Computed values

a-Al₃O₃N, reaction Al-O + H2 → Al-H + H-O of one molecule with one Al-O bond, at one 1.78 Å bond picked for a low product, with the attacked Al bonded to 4 O and 1 N, and the leaving O to 3 Al at angles of 131° and 134° to the bond, with the molecule beside it, before it reacts by r2SCAN+rVV10 (remark: a learned potential made the glass) => net charge on the attacked Al by Bader partitioning 2.49 e, QTAIM charge of the leaving O atom -1.65 e, Bader charge of the molecule's attacking hydrogen -0.05 e, Bader charge on the transferred H atom -0.01 e
neutral Si–N bond hydrolysis in SiF₃–N(CH₃)SiH₃ (SiCN cluster model) in water, associative pathway in pure water, 3 extra explicit H2O by ωB97M-V/SMD//B3LYP-D4 (remark: this method missed its lab check; no saddle was found, so a constrained structure stands in for it) => free energy of the third transition state (Si-N bond breaking) with respect to the isolated reactants at 25 °C -12.9 kJ/mol
hydroxyl-covered hexagonal La₂O₃(0001) bearing 10.0 OH groups per square nanometer, O atom (in C2H3O2; bonded to C, and to 2 La of the surface; accepting an H bond from O) of the adsorbed product of the step OH* + AcOH → OAc* + H2O, adsorbed at an areal density of 0.83/nm² by r2SCAN on r2SCAN+rVV10 geometries (remark: one of several forms of this termination; the surface is metastable, as it has a lower form; the product may have lower forms) => ground-state Bader charge of O -1.31 e
monoclinic HfO₂(1̄11) hydroxylated to 2.3 bridged and 2.3 terminal OH groups/nm², surface Hf atom (bonded to 6 O, and to N of the adsorbate; 1.8 Å below the adsorbate-free surface's top heavy atom; one of 2 alike) beside the adsorbed product of the step O-Hf(NMe2)3* + O → O-Hf(NMe2)2(NMeCH2)* + OH (earlier: Hf(NMe2)4 binds at O-H and loses NMe2 as HNMe2), adsorbed at an areal density of 0.76/nm² by PBEsol ΔSCF on r2SCAN+rVV10 geometries (remark: its lab check passed, but had no case like this; its calibration, in a metal, may not carry over; the product may have lower forms; less sure for a transition metal in a compound) => Hf 4f7/2 core-level binding energy (CLBE, from the surface's pre-adsorption vacuum level, aligned to one measured peak) 20.86 eV